DFT results

Task: estimate the HSE06 result for Sc2AlSi2 (space group C2/m, no. 12).
Answer: density of states within about 0.4 eV of the Fermi level 0.354 states/eV per atom

Q: What does HISS give for ZrAgCu (space group P-6m2)?
A: The density of states within about 0.4 eV of the Fermi level is 0.514 states/eV per atom.

Q: What does HSE06+D3(BJ) give for a 2D sheet of ZrNb2Te6 (space group C2/m, no. 12) (1 layer) (remark: doubtful: the cells may differ in a second way, such as a distortion that only some of them made, so their differences needn't come from the stated change)?
A: The density of states within about 0.2 eV of the Fermi level is 0.565 states/eV per atom.

Task: estimate the GAM result for the (110) surface of TaSe4 (space group P4/mcc) (8.3 Å film).
Answer: calculated band gap 0.00 eV

Task: estimate the HSE06 result for a tin-on-magnesium substitution (Sn_Mg) in wurtzite MgTe (1 in 24).
Answer: calculated widest gap near the Fermi level 2.151 eV and calculated gap between filled and empty levels 2.151 eV
Measurements on undoped MgTe (β, wurtzite, P63mc) find a band gap of 3.49 eV (direct).

Q: What does HSE06 give for a neutral oxygen-site vacancy (V_O) (site 5 of 6) in Al4GeSiO10 (space group Amm2, no. 38) (48-atom cell)?
A: The calculated widest gap near the Fermi level is 5.317 eV and the calculated gap between filled and empty levels is 5.317 eV.

Q: What does rev-vdW-DF2 give for the (101) face of AuCu (space group I41/amd, no. 141) (10.3 Å film)?
A: The calculated band gap is 0.00 eV.

Q: What does LDA give for a cobalt-on-iridium substitution (Co_Ir) in RuIr3 (space group P63/mmc, no. 194) (1 in 18) (remark: doubtful: it includes the strain energy of another functional's geometry)?
A: The substitution energy is 0.07 eV.

Q: What does r2SCAN give for In substituting for Al in Fe4AlSi3 (space group P4/mmm) (1 in 4)?
A: The lattice constant a is 3.909 Å, the lattice constant c is 5.559 Å, the mean distance from the doped site to its 8 nearest neighbours is 2.478 Å and the change in volume per atom is 2.328 %.

Q: What does r2SCAN give for the (110) face of TaRh2Ga (space group P4/mmm, no. 123) (8.1 Å film)?
A: The density of states within about 0.2 eV of the Fermi level is 0.700 states/eV per atom.

Q: What does MACE-MPA-0 (machine-learned potential) give for a cadmium-on-magnesium substitution (Cd_Mg) (next to 12 Co, 3 Mg and 1 Nb) in Mg3NbCo8 (space group P3m1, no. 156) (1 in 9)?
A: The substitution energy is 0.43 eV.

Task: estimate the r2SCAN result for the (010) face of Nb4Ni (space group Fmmm, no. 69) (4.3 Å film).
Answer: surface energy 2.24 J/m²